Computed values

GaN, Si_{Ga}-In_{Ga}, charge +1, atom: N with 1 Si at 1.76 Å, 2 Ga at 1.99 to 2.00 Å and 1 In at 2.15 Å, 1.8 Å from the defect / HSE06 ΔSCF on r2SCAN geometries (remark: such values missed their lab check) / change in nitrogen 1s binding energy from its perfect-crystal value: 0.74 eV
AlN(10-10) with one OH adsorbed at each top-layer Al site and one H at each top-layer N site, N atom (in C6H18N3Ti; bonded to 2 C and Ti; one of 3 alike) of the adsorbed product of the step O-H* + Ti(NMe2)4 → O-Ti(NMe2)3* + HNMe2, adsorbate coverage of 1.08 per nm² / HSE06 ΔSCF on r2SCAN+rVV10 geometries (remark: not checked against measurements; the surface is metastable, as it has a lower form; the product may have lower forms) / N 1s core-electron binding energy shift ΔCEBE relative to N with 2 C and Ti as bonded neighbours in Ti(NMe2)4 vapour: 0.01 eV
bare β-Ga₂O₃ (010) surface, N atom (in C2H6N; bonded to 2 C, and to 2 Ga of the surface) of reacted SiMe2(NMe2)2 (split into C4H12NSi (on Ga and O) and C2H6N (on Ga)), adsorbate coverage of 0.73 per nm² / PBEsol ΔSCF on r2SCAN+rVV10 geometries (remark: not checked against measurements; the surface is metastable, as it has a lower form; other products may be lower) / N 1s CLS (ref.: N bonded to 2 C and 1 Si in BDMADMS gas): 1.34 eV
Si4O5N2 on Si(001), N atom (bonded to 2 Si at 1.61 Å with an angle of 157°; 3.7 Å from the defect's centre; 1.7 Å into the amorphous Si4O5N2 from the interface) at an N vacancy (charge -1; 1.6 Å into the amorphous Si4O5N2 from the interface) in a stack / PBEsol ΔSCF on HSE06 geometries (remark: atoms' shifts narrowly missed their lab check; one small model of the interface) / N 1s CLS vs. the same atom with the defect absent: -3.20 eV / contribution of initial-state effects to the nitrogen 1s XPS shift compared with the same atom without the defect: -3.26 eV / final-state component of the N 1s CLS vs. the same atom in the defect-free cell: 0.06 eV
slab of GaN with Si₃N₄-covered polar faces, N atom (bonded to 4 Ga at 1.94 to 2.08 Å; 3.1 Å from the defect's centre; 6.0 Å into the GaN from the interface at the N face (000-1) of GaN) at an N vacancy (charge -1; 6.0 Å into the GaN from the interface at the N face (000-1) of GaN) in a stack / PBEsol ΔSCF on HSE06 geometries (remark: atoms' shifts narrowly missed their lab check; one small model of the interface) / N 1s binding energy minus its average over interior sites of the GaN without the defect: -0.43 eV / initial-state contribution to the N 1s core-level shift relative to the mean line position inside defect-free GaN: -0.28 eV / screening contribution to the N 1s core-level shift, referenced to the average inside the GaN without the defect: -0.15 eV
bare Cu(111) slab, N atom (in C2H6N; bonded to 2 C, and to 2 Cu of the surface; one of 2 alike) of the adsorbed product of the step Ti(NMe2)3* → Ti(NMe2)2* + NMe2* (earlier: Ti(NMe2)4 dissociates at its bond to NMe2), adsorbate coverage of 1.14 per nm² / r2SCAN ΔSCF on r2SCAN+rVV10 geometries (remark: not checked against measurements; the product may have lower forms) / N 1s binding energy shift with respect to N bound to 2 C and one Ti in gas-phase TDMAT (work function of the adsorbate-free surface added): -0.24 eV / initial-state part of the N 1s shift (relative to N bonded to 2 C and Ti in gaseous Ti(NMe2)4, after adding the adsorbate-free surface's work function): 2.10 eV / final-state (screening) part of the N 1s shift (relative to N bonded to 2 C and Ti in gaseous Ti(NMe2)4, after adding the adsorbate-free surface's work function): -2.34 eV
bare Rh(111), N atom (bonded to 2 H and C, and to Rh of the surface) of intact adsorbed tBuNH2, coverage 1.01 per nm² / r2SCAN ΔSCF on r2SCAN+rVV10 geometries (remark: not checked against measurements) / core-level N 1s binding-energy shift (relative to N bonded to 2 H and C in gaseous tBuNH2, after adding the adsorbate-free surface's work function): 0.16 eV / initial-state part of the N 1s shift (relative to N bonded to 2 H and C in gaseous tBuNH2, after adding the adsorbate-free surface's work function): 3.21 eV / final-state (screening) part of the N 1s shift (relative to N bonded to 2 H and C in gaseous tBuNH2, after adding the adsorbate-free surface's work function): -3.05 eV
(2×1)-reconstructed Si(100) surface with each dimer atom capped by one F, N atom (bonded to 2 C and Sn; one of 3 alike) of intact adsorbed Sn(NMe2)4, adsorbate coverage of 0.85 per nm² / HSE06 ΔSCF on r2SCAN+rVV10 geometries (remark: not checked against measurements; at best metastable, as a reacted form is lower) / N 1s BE shift vs. N bonded to 2 C and Sn in Sn(NMe2)4(g): 1.07 eV
slab of Al₀.₂₅Ga₀.₇₅N with Si₃N₄-covered polar faces, N atom (bonded to 4 Si at 1.75 to 1.99 Å; 2.8 Å from the defect's centre; 4.2 Å into the amorphous Si3N4 from the interface at the N face (000-1) of Al0.25Ga0.75N) at interstitial H (charge +1; 4.7 Å into the amorphous Si3N4 from the interface at the N face (000-1) of Al0.25Ga0.75N) in a stack / r2SCAN ΔSCF on HSE06 geometries (remark: atoms' shifts narrowly missed their lab check; one small model of the interface; includes this model's interface dipole) / N 1s binding energy minus its average over interior sites of the Al₀.₂₅Ga₀.₇₅N without the defect: 1.95 eV
bare Ti(0001) slab, N atom (in H3N2; bonded to 2 H and N, and to Ti of the surface) of the adsorbed product of the step N2H4 → NHNH2* + H* (N2H4 dissociates at a bond to H), adsorbate coverage of 0.84 per nm² / RPBE ΔSCF on r2SCAN+rVV10 geometries (remark: not checked against measurements; the product may have lower forms) / N 1s CLS (reference: N bonded to 2 H and N in N₂H₄ gas, adsorbate-free surface WF added): -1.17 eV
pristine (-111) facet of m-HfO₂, N atom (in C2H6N; bonded to 2 C, and to Hf of the surface) of the adsorbed product of the step HfCp(NMe2)3 → Hf(C5H5)(NMe2)2* + NMe2*, adsorbate coverage of 0.76 per nm² / PBEsol ΔSCF on r2SCAN+rVV10 geometries (remark: not checked against measurements; the product may have lower forms) / core-level N 1s binding-energy shift relative to N bonded to 2 C and Hf in gaseous HfCp(NMe2)3, a mean over 3 such atoms: -0.74 eV
amorphous InGaZnO₄ surface with OH at an areal density of 6.9 nm⁻², N atom (in C4H13HfN2O; bonded to 2 C and Hf) of the adsorbed product of the step O-Hf(NMe2)3* + H2O → O-Hf(NMe2)2(OH)* + HNMe2 (earlier: Hf(NMe2)4 binds at O-H and loses NMe2 as HNMe2), adsorbate coverage of 0.86 per nm² / r2SCAN ΔSCF on r2SCAN+rVV10 geometries (remark: not checked against measurements; one small patch, and a learned potential made the glass; the surface is metastable, as it has a lower form; the product may have lower forms) / N 1s XPS chemical shift vs. N bonded to 2 C and one Hf in gaseous tetrakis(dimethylamido)hafnium: -0.41 eV / initial-state component of the N 1s XPS chemical shift with respect to N bonded to 2 C and Hf in gaseous tetrakis(dimethylamido)hafnium: 0.34 eV / screening component of ΔE_B(N 1s) vs. N bound to 2 C and Hf in TDMAH vapor: -0.75 eV
TiN(001)/m-ZrO₂(010)/TiN(001) (+5.5 O/nm²), N atom (bonded to 5 Ti at 2.05 to 2.12 Å; 2.2 Å from the defect's centre; 4.3 Å into the electrode from the electrode's other outer plane) at a Ti vacancy (4.3 Å into the electrode from the electrode's outer plane) in a stack / LAK ΔSCF on r2SCAN geometries (remark: atoms' shifts narrowly missed their lab check; one small model of the interface) / N 1s CLS vs. the same atom with the defect absent: -0.63 eV
pristine NiSi(010) in the Pnma setting with b as the smallest lattice parameter, N atom (bonded to 2 C and Ta, and to Ni of the surface) of intact adsorbed Ta(NtBu)(NEt2)3, adsorbate coverage of 0.44 per nm² / r2SCAN ΔSCF on r2SCAN+rVV10 geometries (remark: not checked against measurements; the thin slab distorts; the surface is metastable, as it has a lower form) / core-level N 1s binding-energy shift (relative to N bonded to 2 C and Ta in gaseous Ta(NtBu)(NEt2)3, after adding the adsorbate-free surface's work function): 0.38 eV / initial-state part of the N 1s shift (relative to N bonded to 2 C and Ta in gaseous Ta(NtBu)(NEt2)3, after adding the adsorbate-free surface's work function): 2.31 eV / final-state (screening) part of the N 1s shift (relative to N bonded to 2 C and Ta in gaseous Ta(NtBu)(NEt2)3, after adding the adsorbate-free surface's work function): -1.93 eV
pristine GaAs (110) facet, N atom (in N2, which has no bond to the surface; bonded to N; one of 2 alike) of reacted N2O (split into N2 (with no bond to the surface) and O (on Ga)), adsorbate coverage of 0.74 per nm² / r2SCAN ΔSCF on r2SCAN+rVV10 geometries (remark: not checked against measurements; other products may be lower; less sure, as electrons probably drifted into a level that the hole pulls down; a charge-transfer final state, so the main line may lie higher) / N 1s core-level shift with respect to N bound to another N in gaseous N₂O: -2.32 eV / final-state relaxation contribution to the N 1s chemical shift referenced to N bonded to N in the free N₂O molecule: -3.09 eV
Ge, Sb_{Ge}-N_{Ge}, at the measured lattice, charge 0, atom: N with 3 Ge at 1.94 to 1.95 Å, part of the defect / PBEsol ΔSCF on r2SCAN geometries (remark: such values missed their lab check; one k-point can split like atoms by about 0.3 eV) / N 1s BE shift referenced to the nitrogen-on-germanium defect with charge -1: 0.20 eV